- cesium strontium bismuth bromide (CsSrBiBr6) (P312, #149): PET-OMat-S+D3(BJ) (machine-learned potential) average volume per atom 43 Å³ per atom
- cesium ytterbium chloride (Cs2YbCl4) (I4/mmm, #139), +0.75% biaxial strain in the (001) plane: HSE06 (remark: without LO-TO splitting) highest phonon wavenumber at q = 0 (without LO–TO splitting) 217 cm⁻¹
- TiIn3N4 (Pm): r²SCAN DOS within ~0.2 eV of E_F 0.432 states/eV per atom
- TaIrCoAl (R3m), -3% biaxial strain in the (110) plane: PBEsol+SOC net spin moment 0.0 Bohr magnetons per atom
- Pb2AlTaO6 (Fm-3m): r²SCAN average volume per atom 12 Å³ per atom
- A15 Mo3Ir, +2% uniaxial strain along [111], other dimensions held: r²SCAN (remark: without LO-TO splitting) highest phonon wavenumber at q = 0 (without LO–TO splitting) 253 cm⁻¹
- AlGe3C3N (Pm, #6): RPA@r²SCAN formation energy -0.1 eV/atom
- SiSn (Pmna, #53): HISS DOS within ~0.2 eV of E_F 0.045 states/eV per atom